Simulation summary

DFT (PBEsol) gives the point defect Ta(V) in cubic ZrNbV4 [F-43m] (1 out of 16) a density of states N(E) averaged over approximately EF ± 0.4 eV of 1.474 states/eV per atom.

DFT (r2SCAN) gives the point defect Pb(Nb) in hexagonal NbAu2 [P6/mmm] (1 out of 9) a density of states N(E) averaged over approximately EF ± 0.4 eV of 0.452 states/eV per atom.

WC gives Pd6Ge2As [P31m] a density of states N(E) averaged over approximately EF ± 0.4 eV of 0.263 states/eV per atom.

rev-vdW-DF2 gives the point defect Ge(Al) in tetragonal Co3PtAl4 [P4/mmm] (1 out of 16) a density of states N(E) averaged over approximately EF ± 0.4 eV of 0.486 states/eV per atom.

DFT (r2SCAN) gives a neutral Rh vacancy (14-fold site) in CrRh4Ga3 [R-3m] (32-atom cell) a density of states N(E) averaged over approximately EF ± 0.4 eV of 0.465 states/eV per atom, a spin polarisation near the Fermi level of 46.03 %, a M_tot per cell of 14.57 μ_B and a maximum spin magnetic moment on a single atom of 3.446 μ_B.

hybrid DFT (HSE06) gives a neutral Mg vacancy in Mg2Sc3Ag [P4/mmm] (24-atom cell) a density of states N(E) averaged over approximately EF ± 0.4 eV of 0.732 states/eV per atom.

WC gives cubic nickel [Fm-3m] a density of states N(E) averaged over approximately EF ± 0.4 eV of 1.522 states/eV per atom, a spin polarisation near the Fermi level of -64.90 % and a maximum spin magnetic moment on a single atom of 0.647 μ_B. As measured, it has an ordered moment of 0.6 μB (fcc, for Ni, 0 K, neutron diffraction).

OFR2 gives L10 PtMn a density of states N(E) averaged over approximately EF ± 0.4 eV of 0.436 states/eV per atom and a maximum spin magnetic moment on a single atom of 3.827 μ_B. Experimentally, it has an ordered moment of 4.3 μB (tetragonal, for Mn, 290 K).

DFT (PBEsol) gives a neutral Ag-on-Cu antisite (12-fold site) in AgCu5P [P4/mmm] (28-atom cell) a density of states N(E) averaged over approximately EF ± 0.4 eV of 0.342 states/eV per atom.

hybrid DFT (HSE06) predicts that monoclinic ZrV6Mn2 [C2/m] has a density of states N(E) averaged over approximately EF ± 0.4 eV of 0.733 states/eV per atom.

WC gives the point defect Va(Pt)^{0} (14-fold site) in rhombohedral Sc4Pt3Ag [R-3m] (32-atom simulation cell) a density of states N(E) averaged over approximately EF ± 0.4 eV of 0.743 states/eV per atom.

DFT (PBEsol) gives V7PbAl4C4 [Cm] (close pair) a density of states N(E) averaged over approximately EF ± 0.4 eV of 0.522 states/eV per atom.